Calculated properties

Calculations on a Fe substitutional on Ta in tantalum diboride [P6/mmm] with RPBE on r²SCAN geometries yield an atomic magnetic moment of iron of 0 μB.

With HSE06 ΔSCF on r²SCAN+rVV10 geometries, we obtain for a surface F atom (bonded to Si of the adsorbate; accepting an H bond from N; 0.7 Å above the adsorbate-free surface's top heavy atom) beside reacted SiMe3Cl (split into C3H9FSi (with F from the slab, with no bond to the surface) and Cl (on Ga)) on GaN(10-10), with one F on each top Ga and one H on each top N (coverage 1.01 per nm²) (remark: its lab check passed, but had no case like this; other products may be lower) a F 1s binding energy (referenced to the vacuum level of the adsorbate-free surface, calibrated to one measured line) of 691.73 eV.

With r²SCAN on HSE06 geometries, we obtain for a Mn substitutional on Si in sinoite (disilicon dinitride oxide) (charge +1, spin 1, about C1 symmetry, nucleus: N with 1 Mn at 1.76 Å and 2 Si at 1.76 Å, 1.76 Å from the atom with the most spin, the higher in isotropic coupling's size of 2 such) (remark: the sign means little, as η is near 1) an e²Qq/h (¹⁴N) of 1.50 MHz.

With ωB97M-V//r²SCAN+rVV10, we obtain for the ligand transfer F* + In(CH3)3 → CH3* + InF(CH3)2, which hands CH3 to a top Zr atom (originally bonded to 6 F) on β-ZrF4(100) (1.54 nm² cell) (remark: r2SCAN+rVV10 missed its lab check on barriers; a lower path may exist) a ΔE‡ relative to the adsorbed state of 0.17 eV, an energy of the transition state relative to the isolated reactants of -0.88 eV and a reverse activation barrier relative to the adsorbed products of 0.11 eV.

With r²SCAN + transition-state theory, we obtain for H interstitial in amorphous In-Ga-O (In:Ga = 2:1) (180-atom sample no. 3) (remark: a learned potential made the glass; not checked against measurements) a ratio of proton to deuteron diffusivity at 100 °C of 2.7, a ratio of proton to deuteron diffusivity at 200 °C of 2.1 and a ratio of proton to deuteron diffusivity at 300 °C of 1.8.

With r²SCAN+rVV10, we obtain for SiHMe3 adsorbed on fluorinated anatase TiO2(101), with 5.2 terminal F and 5.2 bridging F per nm² (coverage 0.86 per nm², intact) (remark: at best metastable, as a reacted form is lower in r2SCAN+rVV10) a min. nonbonded d(H···Ti), H in adsorbate, Ti in surface of 3.12 Å.

With HSE06-D3(BJ)//r²SCAN+rVV10, we obtain for the etch step (*O)TiF3 + H2O(g) → *OH + TiF3(OH)(g) (H2O breaking the last Ti-O back bond; once the site has reacted with 2 HF; Ti in place of the reacting Si atom; the site also has a dative bond to *OH) on α-cristobalite SiO2(101) slab terminated by 4.9 single Si–OH groups per nm² of surface (1.63 nm² cell) (remark: not checked against measurements) an adsorption energy of the pre-reaction complex (negative if exothermic) of -0.57 eV, an overall reaction energy (isolated reactants to isolated products) of 0.77 eV, a net energy change from separated reactants to separated products at the best site located of 0.73 eV, a reaction energy from separated reactants to adsorbed products of -0.35 eV and a desorption energy E_des of the volatile product of 1.12 eV.

Calculations on an Ag substitutional on In in InAl3P4 [P-43m] (an ordered alloy) with HSE06 yield a highest stable charge state of 1 e and a q_min (lowest stable charge state) of -2 e.